compound; space group; system; method; remark; result
TaRh₂Al; P4/mmm; (110) slab, 6.1 Å film; BEEF-vdW; doubtful: it includes the strain energy of another functional's geometry; surface formation energy 2.36 J/m2
Sb₂SeTe₂; P1̄; neutral vacant Sb site (next to 2 Se and 4 Te), 30-atom cell, from the pure elements; SevenNet-l3i5+D3(BJ) (machine-learned potential); -; energy of formation 0.99 eV
HgZnSeTe; Pmn21; (100) surface, 4.3 Å film; r2SCAN meta-GGA; -; "⟨dNN⟩ 2.505 angstrom; separation of the film's two opposite outermost atomic planes 2.948 angstrom; minimum nearest-neighbour distance 2.370 angstrom"
Ag₂TeSe₄; Pbam; P dopant on a Se site (2-fold site), 1 in 16; DFT-LDA; doubtful: it includes the strain energy of another functional's geometry; substitution energy 0.11 eV
FrNbF₆; R3̄; (112̄0) slab, 4.1 Å film; HSE06 hybrid DFT; -; calculated smallest valence-to-conduction band gap at the same k-point 7.646 eV
Ba₅Bi₂O₂; C2/m; -; DFT (PBEsol); -; K0 29 GPa
Ca₂PtPd; Fm3̄m; (110) slab, 4.9 Å film; HSE06 hybrid DFT; -; calculated band-gap energy 0.00 eV
Ta₆Mo₅Co; Immm; -; HSE06 hybrid DFT; -; V/N 16.1 Å³/atom
GaAlIn₄P₃Sb₃; Pmm2; -; DFT (PBEsol); -; "Vickers hardness predicted by an empirical model 4.356 GPa; longitudinal acoustic velocity (polycrystalline average) 4.329 km s⁻¹; aggregate shear-wave velocity VS 2.386 km s⁻¹; ΘD (elastic) 261.7 K"
BaPt₂Al₂; P4/nmm; neutral Al-on-Pt antisite (5-fold site), 30-atom cell; DFT (PBEsol); -; electronic density of states near the Fermi level (within about 0.4 eV) 0.561 states/eV per atom
Al₂BP₂As; P3m1; (112̄0) slab, 3.7 Å film; HSE06 hybrid DFT; -; ionization energy 6.09 eV
Sc₃Au₂Cu; P4/mmm; -; r2SCAN+rVV10+SOC; -; electronic density of states near the Fermi level (within about 0.2 eV) 0.642 states/eV per atom